Computed values

formula	space group	functional	V/N [Å^3/atom]
Zn$_{5}$S$_{2}$Te$_{3}$	R3m	r2SCAN meta-GGA	24.9